{"compound": "bare amorphous InGaZnO4", "system": "surface Zn atom (bonded to 3 O, and to N of the adsorbate; 1.5 Å below the adsorbate-free surface's top heavy atom) beside intact adsorbed Ti(NMe2)4, coverage 0.86 per nm²", "method": "r²SCAN ΔSCF on r²SCAN+rVV10 geometries", "remark": "its lab check passed, but had no case like this; one small patch, and a learned potential made the glass; at best metastable, as a reacted form is lower", "core-level Zn 2p3/2 binding-energy shift (relative to the substrate's own line) [eV]": -0.10, "initial-state part of the Zn 2p3/2 shift (relative to the substrate's own line) [eV]": 0.05, "final-state (screening) part of the Zn 2p3/2 shift (relative to the substrate's own line) [eV]": -0.15}
{"compound": "α-quartz SiO2", "system": "Nb(Si), charge 0, spin 1/2, about C2 symmetry, nucleus: O with 1 Si at 1.61 Å and 1 Nb at 1.89 Å, 1.89 Å from the atom with the most spin, mean of 2 alike", "method": "PBEsol on HSE06 geometries", "isotropic ¹⁷O hyperfine coupling a [MHz]": 3.24, "axial ¹⁷O hyperfine coupling b (A∥ = a + 2b) [MHz]": -7.23, "quadrupole coupling eQVzz/h of ¹⁷O [MHz]": -2.85, "net spin on the atom (in its Voronoi cell) [electrons]": 0.061}